Simulation summary

compound  case  method  remark  result
one tungsten atom incorporated on the titanium sublattice of TiSi at 5.1 Å below the Si/Ti-terminated (210) face  a > c > b  BEEF-vdW on rescaled rev-vdW-DF2 geometries  the same calculation in rev-vdW-DF2 missed its lab check on pure metals  E_sub (W replacing Ti, solid W and Ti as references) 1.31 eV
Rh-substituted Ru(101̄1) (one host atom replaced in the top layer)  -  r²SCAN+rVV10 on rescaled rev-vdW-DF2 geometries  the same calculation in rev-vdW-DF2 missed its lab check on pure metals  E_sub (Rh replacing Ru, solid Rh and Ru as references) -0.44 eV; solute segregation energy (zero at the corresponding site 4.4 Å deep, negative where this site is more stable) -0.42 eV
Sb-substituted Mo(100) (one host atom replaced in the top layer)  -  BEEF-vdW on rescaled rev-vdW-DF2 geometries  the same calculation in rev-vdW-DF2 missed its lab check on pure metals  formation energy of substitutional Sb at the Mo site relative to SbH₃(g) − 3/2 H₂(g) and Mo(s) -3.36 eV; solute segregation energy (zero at the corresponding site 4.6 Å deep, negative where this site is more stable) -3.15 eV
Nb-doped ferromagnetic Ni(100) (one Ni site substituted, 1.7 Å below the surface)  -  rev-vdW-DF2  this method missed its lab check on pure metals  Nb_Ni defect formation energy (μ_Nb from solid Nb, μ_Ni from ferromagnetic bulk Ni) -1.00 eV; solute segregation energy (zero at the corresponding site 5.2 Å deep, negative where this site is more stable) -0.22 eV
Ir substituting for one Si atom at a depth of 4.4 Å in Si-terminated tetragonal MoSi₂(112)  -  rev-vdW-DF2  this method missed its lab check on pure metals  E_sub (Ir replacing Si, solid Ir and Si as references) 2.62 eV
Ir_Al in Al₃Ta(110) (Al termination, depth 4.0 Å)  -  RPBE on rescaled rev-vdW-DF2 geometries  the same calculation in rev-vdW-DF2 missed its lab check on pure metals  E_sub (Ir replacing Al, solid Ir and Al as references) 0.48 eV
substitutional Nb at the Ni site 0.1 Å below the Ni/Si-terminated NiSi(010) surface  indexed with b < a < c  r²SCAN+rVV10 on rescaled rev-vdW-DF2 geometries  the same calculation in rev-vdW-DF2 missed its lab check on pure metals  Nb_Ni defect formation energy (μ_Nb from solid Nb, μ_Ni from ferromagnetic bulk Ni) 0.72 eV; solute segregation energy (zero at the corresponding site 5.0 Å deep, negative where this site is more stable) -1.40 eV
Pd substituting for one Rh atom at a depth of 5.2 Å in Rh(110)  -  RPBE on rescaled rev-vdW-DF2 geometries  the same calculation in rev-vdW-DF2 missed its lab check on pure metals  E_sub (Pd replacing Rh, solid Pd and Rh as references) 0.29 eV